PBEsol predicts that kalsilite KAlSiO₄ in P31c ((0001) biaxial strain, ε = -1%) (remark: without LO-TO splitting) has a top zone-centre optical mode of 1099 cm⁻¹.
SevenNet-0 (machine-learned potential) predicts that LiHNb₂O₆ in R3 (remark: without LO-TO splitting) has a top zone-centre optical mode of 1311 cm⁻¹.
MACE-MPA-0 (machine-learned potential) gives Ag₂CuSn in P3m1 (remark: without LO-TO splitting) a top zone-centre optical mode of 171 cm⁻¹.
PET-OMat-S (machine-learned potential) predicts that NbSiC₂ in R3m (remark: without LO-TO splitting) has a top zone-centre optical mode of 702 cm⁻¹.
PET-OMAD-S (machine-learned potential) predicts that LiAuTe in Fddd (remark: without LO-TO splitting) has a top zone-centre optical mode of 315 cm⁻¹.
MACE-MPA-0 (machine-learned potential) gives TlIn2 in P6/mmm (remark: without LO-TO splitting) a top zone-centre optical mode of 86 cm⁻¹.
PBE gives LiBGeO₄ in I4̄ (sheared by +1.5% between the [110] and [001] axes) (remark: without LO-TO splitting) a top zone-centre optical mode of 895 cm⁻¹.
SevenNet-0 (machine-learned potential) predicts that Ru6Ir in P-3m1 (remark: without LO-TO splitting) has a top zone-centre optical mode of 244 cm⁻¹.